| formula | system | method | remark | integrated absorption intensity A gained per cell, as for one IR line of equal height [km/mol] |
|---|---|---|---|---|
| otherwise H-passivated (110) surface of Si | gain peak (mostly the antisymmetric stretch of H bonded to two Si) in the infrared difference spectrum (after less before, reacting groups only, field normal to the surface, 20 cm-1 line width) of the step SiH3* → SiH* + H2(g) (at two bonded surface atoms (Ge-SiH3 and Ge-H)), 1.3 nm² cell | r2SCAN+rVV10 | not checked against measurements; this method's intensities are noisy on Si and Ge, and weak ones by twofold or more; the product may have lower forms | 63 |